Calculated properties

| Crystal | Space group | Method | Result |
|---|---|---|---|
| La2CuAu4Al3 | No. 115 | DFT-r2SCAN | Vzz(La) -5.04 ×10²¹ V/m²; electric field gradient asymmetry η at the lanthanum nucleus 0.24; magnitude of CQ(La) 25.1 MHz; highest NQR transition frequency for La 5.35 MHz; Vzz(Cu) 4.63 ×10²¹ V/m²; electric field gradient asymmetry η at the copper nucleus 0.00 |
| Fe6NiPt12 | No. 148 | DFT-r2SCAN | mean atoms-in-molecules (AIM) basin volume for Fe 9.9 Å^3; mean atoms-in-molecules (AIM) basin volume for Ni 10.4 Å^3; mean atoms-in-molecules (AIM) basin volume for Pt 16.9 Å^3 |